First-principles data

[GGA-PBEsol] Hf2IrSi2 (space group Immm), (100) surface, 7.5 Å film: surface energy = 2.72 J/m²
[r²SCAN+SOC] Zr2CuZn6 (space group P-3m1), (0001) surface, 11.0 Å film: surface energy = 1.33 J/m²
[EAM (force field)] Ag7Al (space group I4/mmm), (100) surface, 8.1 Å film: surface energy = 0.99 J/m²
[GGA-PBEsol] intermetallic TiTaMo4 (space group #65), (010) surface plane, 19.1 Å film: surface energy = 4.13 J/m²
[HSE] Sr3Ga4 (space group Immm), (100) surface, 10.7 Å film (remark: doubtful: it includes the strain energy of another functional's geometry): surface energy = 0.82 J/m²
[r²SCAN+SOC] HfGe2 (space group P6222), (0001) surface, 21.0 Å film (remark: doubtful: it includes the strain energy of another functional's geometry): surface energy = 1.68 J/m²
[MACE-MPA-0 (machine-learned potential)] CaF2-type platinum dialuminide, (311) surface plane, 10.7 Å film: surface energy = 1.50 J/m²
[mBEEF] intermetallic Ta3Au (space group #123), (110) surface plane, 9.5 Å film: surface energy = 2.12 J/m²
[optB88-vdW] LaTiIr2Ga (space group I-4m2), (100) surface, 6.1 Å film (remark: doubtful: it includes the strain energy of another functional's geometry): surface energy = 1.76 J/m²
[DFT-LDA] SnTe3 (space group P4/nmm), (101) surface, 8.3 Å film (remark: doubtful: it includes the strain energy of another functional's geometry): surface energy = 0.42 J/m²
[GGA-PBEsol] PbSnSe2 (space group P4/nmm), (100) surface, 4.4 Å film: surface energy = 0.25 J/m²
[GGA-PBEsol] Mn2Fe3Pd (space group C2/m), (010) surface, 3.5 Å film: surface energy = 2.72 J/m²
[r²SCAN] Sr2Sn (space group Pnma), (001) surface, 10.0 Å film: surface energy = 0.56 J/m²
[HISS] Ag4CuZn5 (space group P4/mmm), (110) surface, 8.4 Å film (remark: doubtful: it includes the strain energy of another functional's geometry): surface energy = 1.04 J/m²
[PET-OMat-S (machine-learned potential)] nickel silicide (Ni7Si3) (space group #12), (100) surface plane, 6.0 Å film: surface energy = 2.00 J/m²
[MEAM (force field)] intermetallic Pt5Ni4 (space group #12), (001) surface plane, 7.6 Å film: surface energy = 1.84 J/m²
[HISS] hafnium carbide (Hf3C2) (space group #166), (11-20) surface plane, 9.8 Å film (remark: doubtful: it includes the strain energy of another functional's geometry): surface energy = 3.13 J/m²
[GGA-PBEsol] ZrWO4 (space group I41/amd), (110) surface, 5.2 Å film: surface energy = 1.29 J/m²
[r²SCAN+SOC] Ca2PtPd (space group Fm-3m), (110) surface, 9.7 Å film: surface energy = 0.87 J/m²
[HSE] Sn4PSe3 (space group #139), (100) surface plane, 8.7 Å film (remark: doubtful: it includes the strain energy of another functional's geometry): surface energy = 0.21 J/m²
[r²SCAN] intermetallic Sc2AgGa (space group #123), (110) surface plane, 7.0 Å film: surface energy = 1.28 J/m²
[GGA-PBEsol] HfWSi2C4 (space group #156), (11-20) surface plane, 4.8 Å film: surface energy = 1.91 J/m²
[GGA-PBEsol] intermetallic MoCr3Rh4 (space group #139), (100) surface plane, 7.5 Å film (remark: not the ground state; doubtful): surface energy = 3.02 J/m²
[GGA-PBEsol] intermetallic CaIn3Bi2 (space group #15), (001) surface plane, 13.2 Å film: surface energy = 0.49 J/m²
[HSE] YNbIr2Sb2 (space group Pmn21), (100) surface, 8.9 Å film (remark: doubtful: it includes the strain energy of another functional's geometry): surface energy = 1.67 J/m²
[r²SCAN] magnesium vanadium oxide (MgVO3) (space group #63), (010) surface plane, 15.2 Å film: surface energy = 0.88 J/m²
[HISS] CaMg2P2O8 (space group #147), (10-11) surface plane, 11.5 Å film (remark: doubtful: it includes the strain energy of another functional's geometry): surface energy = 0.58 J/m²
[MACE-MPA-0 (machine-learned potential)] Ti6VRh5 (space group Cmmm), (010) surface, 19.3 Å film: surface energy = 1.85 J/m²
[HISS+SOC] chalcopyrite GaAlAs2 (space group #122), (110) surface plane, 18.0 Å film (remark: doubtful: it includes the strain energy of another functional's geometry): surface energy = 0.84 J/m²
[HSE] Ti2InN MAX phase, (10-10) surface plane, 13.2 Å film (remark: doubtful: it includes the strain energy of another functional's geometry): surface energy = 2.29 J/m²
[optB86b-vdW] strontium ruthenium oxide (SrRu2O6) (space group #162), (11-20) surface plane, 10.5 Å film (remark: doubtful: it includes the strain energy of another functional's geometry): surface energy = 1.00 J/m²
[SevenNet-0 (machine-learned potential)] lanthanum gold sulfide (La3AuS6) (space group #2), (110) surface plane, 3.6 Å film: surface energy = 0.43 J/m²